Q: What does DFT-PBEsol give for InNi2Zr2 [P4/mbm] (at the r2SCAN equilibrium geometry)?
A: The areal ballistic conductance for transport normal to the (001) plane is 0.721 ×10¹⁵ S/m², the areal ballistic conductance for transport normal to the (100) plane is 0.345 ×10¹⁵ S/m², the areal ballistic conductance for transport normal to the (110) plane is 0.323 ×10¹⁵ S/m², the areal ballistic conductance for transport normal to the (101) plane is 0.668 ×10¹⁵ S/m² and the areal ballistic conductance for transport normal to the (111) plane is 0.631 ×10¹⁵ S/m².

Task: estimate the DFT (r2SCAN) result for an O atom (bonded to 1 In, 1 Ga and 1 Zn; 3.92 Å from the defect) at an O vacancy holding one H (charge +1; as H on metal; the missing O was bonded to 2 Ga and 1 Zn; nearest metals Zn at 2.2 Å, Ga at 2.2 Å, Ga at 2.4 Å, Zn at 2.8 Å and Ga at 3.2 Å) in InGaZnO4 (amorphous) (remark: such values missed their lab check; a learned potential made the glass).
Answer: ¹⁷O quadrupolar coupling constant C_Q 3.33 MHz and η (EFG) 0.52